Within r2SCAN+rVV10, the reaction [C5H7O2]* + HfCl4 → Cl* + [C5H7O2]HfCl3* at a full inhibitor layer of acetylacetone (enol) (bound by Hacac + OH* → C5H7O2* + H2O; 3.6 per nm²) on amorphous Al₂O₃ surface with an OH density of 7.2 nm⁻² (surface cell area 1.11 nm²) (remark: not checked against measurements; a product has no bond to the surface, and might desorb; one patch of a glass that a learned potential made; the slab has a lower form) is found to have an E(adsorbed products) − E(separated reactants) of -1.87 eV.